First-principles data

PBEsol+U predicts that AlTaO4 (space group F-43m) (on the lattice of AlVO4) has a lowest ω_opt(Γ) (< 0 if imaginary) of -208.3 1/cm.
MACE-MPA-0 (machine-learned potential) predicts that CsK3Au2Sb2 (space group Pm) has a lowest ω_opt(Γ) (< 0 if imaginary) of 31.17 1/cm.
HSE06 gives Ta5Au (space group C2/m) a lowest ω_opt(Γ) (< 0 if imaginary) of 94.23 1/cm.
r2SCAN+D3(BJ) predicts that GaNbO4 (space group Cmcm) has a lowest ω_opt(Γ) (< 0 if imaginary) of 132.8 1/cm, an orientationally averaged electronic relative permittivity εr,∞ of 3.891 and a n∞ (orientational average) of 1.973.
PBEsol gives La2PdCuGe2 (space group P-6m2) (under uniaxial strain of +2.4% in the [1-100] direction, other dimensions fixed) a lowest ω_opt(Γ) (< 0 if imaginary) of 20.49 1/cm.
r2SCAN+D3(BJ)-ATM predicts that hafnium(IV) silicate (space group P4/nbm) has a lowest ω_opt(Γ) (< 0 if imaginary) of 126.5 1/cm, an orientationally averaged electronic relative permittivity εr,∞ of 4.123, a n∞ (orientational average) of 2.031 and a refractive index difference ne − no of -0.066. In experiments on HfSiO4 (phase not stated), the electronic permittivity is 3.8.
r²SCAN gives ordered Ga0.8Al0.2As0.6Sb0.4 (space group R3m) (under biaxial strain of +2.4% in the (10-10) plane, other dimensions fixed) a lowest ω_opt(Γ) (< 0 if imaginary) of 39.80 1/cm.
SevenNet-l3i5 (machine-learned potential) predicts that InGe2Sb (space group I-42d) has a lowest ω_opt(Γ) (< 0 if imaginary) of 28.83 1/cm.
PBEsol predicts that Ir5Pt (space group Cmmm) has a lowest ω_opt(Γ) (< 0 if imaginary) of 114.7 1/cm.
HISS predicts that YSc3In2N6 (space group P3m1) ((10-10)-plane biaxial strain: +3%) has a lowest ω_opt(Γ) (< 0 if imaginary) of 65.81 1/cm.
r2SCAN+D3(BJ) gives Bi4Te3S3 (space group Pmn21) (+1.5% shear strain between [010] and [100]) a lowest ω_opt(Γ) (< 0 if imaginary) of 12.98 1/cm.
HSE06 predicts that MgScPt (space group Cmcm) (-1.5% biaxial strain in the (001) plane) has a lowest ω_opt(Γ) (< 0 if imaginary) of 71.58 1/cm.
PBEsol predicts that NiAlP (space group F-43m) has a lowest ω_opt(Γ) (< 0 if imaginary) of 260.0 1/cm, an electron-phonon coupling parameter of 0.181 and an electron mean free path λ (300 K) of 13.95 nm.
PBEsol gives CaLaPdZn (space group F-43m) a lowest ω_opt(Γ) (< 0 if imaginary) of 59.40 1/cm, an electron-phonon coupling parameter of 0.541 and an electron mean free path λ (300 K) of 4.396 nm.
PBEsol gives Ca3PBr3 (space group Pm-3m) (uniaxial [001] strain of -1.5%) a lowest ω_opt(Γ) (< 0 if imaginary) of 33.59 1/cm, an orientationally averaged electronic relative permittivity εr,∞ of 5.238 and a n∞ (orientational average) of 2.289.
PET-OMat-S (machine-learned potential) predicts that Al3PAsSb (space group Imm2) has a lowest ω_opt(Γ) (< 0 if imaginary) of 71.14 1/cm.
r²SCAN gives SbGa2NAs2 (space group Imm2) a lowest ω_opt(Γ) (< 0 if imaginary) of -65.05 1/cm.
PBEsol gives SrMgCuZn (space group R3m) a lowest ω_opt(Γ) (< 0 if imaginary) of 76.85 1/cm, a ρph(300 K) in the ab plane of 10.39 micro-ohm cm, a phonon contribution to the c-axis resistivity at room temperature of 18.35 micro-ohm cm, an electron-phonon coupling parameter of 0.313 and an electron mean free path λ (300 K) of 11.13 nm.
PBEsol predicts that MgIrGa (space group I4mm) ((001)-plane biaxial strain: -1%) has a lowest ω_opt(Γ) (< 0 if imaginary) of 173.5 1/cm.
MACE-MPA-0 (machine-learned potential) gives Zr2Ti3Ir (space group R-3m) a lowest ω_opt(Γ) (< 0 if imaginary) of 79.83 1/cm.
r²SCAN predicts that manganese aluminum (space group Pm-3m) ((111)-plane biaxial strain: +2%) has a lowest ω_opt(Γ) (< 0 if imaginary) of 281.0 1/cm.
PBEsol predicts that Y3Rh2Ag (space group P4/mmm) ((001)-plane biaxial strain: -1.5%) has a lowest ω_opt(Γ) (< 0 if imaginary) of 63.15 1/cm.
PBEsol predicts that Ba2AgAu4Sb3 (space group P-4m2) has a lowest ω_opt(Γ) (< 0 if imaginary) of -34.18 1/cm.
r²SCAN gives NiPdAg4 (space group Pmmm) a lowest ω_opt(Γ) (< 0 if imaginary) of 53.44 1/cm.